DFT results

Within Meep, on r2SCAN with the gap of HSE06, hexagonal La2O3 (space group P-3m1) is found to have a wire-grid extinction ratio at 193 nm of 15.7 dB and a wire-grid transmittance at 193 nm of 25 %.

Within Meep, on r2SCAN with the gap of HSE06, Ga2Al4S9 (space group Cmc21) is found to have a wire-grid extinction ratio at 193 nm of 33.6 dB and a wire-grid transmittance at 193 nm of 17 %.

Mg<sub>2</sub>TeI<sub>2</sub> (space group R3m) was studied in Meep, on r2SCAN with the gap of HSE06, where its wire-grid extinction ratio at 193 nm equals 30.7 dB and its wire-grid transmittance at 193 nm equals 26 %.

Within Meep, on r2SCAN with the gap of HSE06, indium monobromide (space group Cmcm) is found to have a wire-grid extinction ratio at 193 nm of 13.1 dB and a wire-grid transmittance at 193 nm of 25 %.

Within Meep, on r2SCAN+U with the gap of HSE06, ZnCu<sub>5</sub>O<sub>8</sub> (space group I-4m2) is found to have a wire-grid extinction ratio at 193 nm of 3.8 dB and a wire-grid transmittance at 193 nm of 21 %.

Within Meep, on r2SCAN with the gap of HSE06, ZnMgSrN<sub>2</sub> (space group C2/m) is found to have a wire-grid extinction ratio at 193 nm of 25.1 dB and a wire-grid transmittance at 193 nm of 28 %.

ordered Hf<sub>0.5</sub>Zr<sub>0.5</sub>N (space group R-3m) was studied in Meep, on r2SCAN, where its wire-grid extinction ratio at 193 nm equals 36.1 dB and its wire-grid transmittance at 193 nm equals 24 %.

BaFe2Se3 (space group Pmc21) (gap: HSE06, wavelength: 193, period: 100, width: 30, height: 150) was studied in Meep, on r2SCAN with the gap of HSE06, where its wire-grid extinction ratio at 193 nm equals 34.6 dB and its wire-grid transmittance at 193 nm equals 27 %.

Within Meep, on r2SCAN with the gap of HSE06, GaAl3O6 (space group P-1) is found to have a wire-grid extinction ratio at 193 nm of 1.9 dB and a wire-grid transmittance at 193 nm of 86 %.

tetragonal zircon bismuth vanadium tetraoxide was studied in Meep, on r2SCAN+U with the gap of HSE06, where its wire-grid extinction ratio at 193 nm equals 39.5 dB and its wire-grid transmittance at 193 nm equals 18 %.

ZnMg<sub>2</sub>N<sub>2</sub> (space group I4/mmm) (gap: HSE06, wavelength: 193, period: 100, width: 30, height: 150) was studied in Meep, on r2SCAN with the gap of HSE06, where its wire-grid extinction ratio at 193 nm equals 37.0 dB and its wire-grid transmittance at 193 nm equals 28 %.

PtS (space group P42/m) was studied in Meep, on r2SCAN with the gap of HSE06, where its wire-grid extinction ratio at 193 nm equals 28.0 dB and its wire-grid transmittance at 193 nm equals 28 %.

Within Meep, on r2SCAN with the gap of HSE06, Ga2Ge2S7 (space group Cmc21) is found to have a wire-grid extinction ratio at 193 nm of 32.5 dB and a wire-grid transmittance at 193 nm of 24 %.

Ta<sub>2</sub>CrMg<sub>2</sub>O<sub>8</sub> (space group P-1) was studied in Meep, on r2SCAN+U with the gap of HSE06, where its wire-grid extinction ratio at 193 nm equals 6.8 dB and its wire-grid transmittance at 193 nm equals 62 %.

Ti<sub>4</sub>GeN<sub>3</sub> (space group P6<sub>3</sub>/mmc) was studied in Meep, on r2SCAN+rVV10, where its wire-grid extinction ratio at 193 nm equals 26.0 dB and its wire-grid transmittance at 193 nm equals 29 %.

Within Meep, on r2SCAN with the gap of HSE06, MoSi2N4 (space group P63/mmc) is found to have a wire-grid extinction ratio at 193 nm of 37.2 dB and a wire-grid transmittance at 193 nm of 18 %.

Pd8O4BrCl7 (space group P1) was studied in Meep, on r2SCAN with the gap of HSE06, where its wire-grid extinction ratio at 193 nm equals 42.8 dB and its wire-grid transmittance at 193 nm equals 29 %.

ScGdNaKS<sub>4</sub> (space group P2<sub>1</sub>/c) was studied in Meep, on r2SCAN with the gap of HSE06, where its wire-grid extinction ratio at 193 nm equals 43.1 dB and its wire-grid transmittance at 193 nm equals 28 %.

ZnBa<sub>2</sub> (space group I4/mmm) was studied in Meep, on r2SCAN, where its wire-grid extinction ratio at 193 nm equals -3.6 dB and its wire-grid transmittance at 193 nm equals 9 %.

indium monochloride (space group Fm-3m) was studied in Meep, on r2SCAN with the gap of HSE06, where its wire-grid extinction ratio at 193 nm equals 14.9 dB and its wire-grid transmittance at 193 nm equals 26 %.

Within Meep, on r2SCAN with the gap of HSE06, YAG (yttrium aluminium garnet) (space group Ia-3d) is found to have a wire-grid extinction ratio at 193 nm of 0.0 dB and a wire-grid transmittance at 193 nm of 96 %.

Ca5Ge2N6 (space group C2/m) was studied in Meep, on r2SCAN with the gap of HSE06, where its wire-grid extinction ratio at 193 nm equals 40.5 dB and its wire-grid transmittance at 193 nm equals 26 %.

Within Meep, on r2SCAN, Ir<sub>2</sub>NiS<sub>4</sub> (space group Fd-3m) is found to have a wire-grid extinction ratio at 193 nm of 31.9 dB and a wire-grid transmittance at 193 nm of 26 %.

Within Meep, on r2SCAN+rVV10 with the gap of HSE06, copper(I) tetrathiophosphate (space group Pmn2<sub>1</sub>) is found to have a wire-grid extinction ratio at 193 nm of 37.0 dB and a wire-grid transmittance at 193 nm of 24 %.

monoclinic aluminum orthoniobate was studied in Meep, on r2SCAN with the gap of HSE06, where its wire-grid extinction ratio at 193 nm equals 27.9 dB and its wire-grid transmittance at 193 nm equals 18 %.

SnIn<sub>3</sub>ZnN<sub>5</sub> (space group P2<sub>1</sub>) (gap: G0W0, wavelength: 193, period: 100, width: 30, height: 150) was studied in Meep, on r2SCAN+rVV10 with the gap of G0W0@r2SCAN, where its wire-grid extinction ratio at 193 nm equals 42.2 dB and its wire-grid transmittance at 193 nm equals 29 %.

CoRuN2 (space group I-42d) was studied in Meep, on r2SCAN, where its wire-grid extinction ratio at 193 nm equals 13.6 dB and its wire-grid transmittance at 193 nm equals 25 %.

Within Meep, on r2SCAN with the gap of HSE06, Mn<sub>4</sub>Zn<sub>3</sub>CdS<sub>8</sub> (space group Cmm2) is found to have a wire-grid extinction ratio at 193 nm of 39.0 dB and a wire-grid transmittance at 193 nm of 26 %.

Within Meep, on r2SCAN+rVV10 with the gap of HSE06, ordered Sn<sub>0.25</sub>Ge<sub>0.75</sub>Te (space group R3m) is found to have a wire-grid extinction ratio at 193 nm of 11.8 dB and a wire-grid transmittance at 193 nm of 28 %.

SnIn<sub>2</sub>CdN<sub>4</sub> (space group Pmn2<sub>1</sub>) was studied in Meep, on r2SCAN+rVV10 with the gap of HSE06, where its wire-grid extinction ratio at 193 nm equals 40.6 dB and its wire-grid transmittance at 193 nm equals 29 %.

Within Meep, on r2SCAN+D4, Zr4N3Cl2 (space group P-3m1) is found to have a wire-grid extinction ratio at 193 nm of 33.6 dB and a wire-grid transmittance at 193 nm of 26 %.

MoCa<sub>3</sub>N<sub>3</sub> (space group P6<sub>3</sub>/m) was studied in Meep, on r2SCAN, where its wire-grid extinction ratio at 193 nm equals 19.2 dB and its wire-grid transmittance at 193 nm equals 28 %.